When a neutral Si vacancy (site 2 of 4) in Sn2Si4C5Ge (space group Pm) (24-atom cell, from the pure elements) is calculated with DFT-PBE, the defect formation energy is 2.2 eV.
When Ga₃AsP₂ (space group Cmc2₁, orthorhombic) is calculated with PET-OMAD-S (machine-learned potential), the energy of formation is -0.4 eV per atom.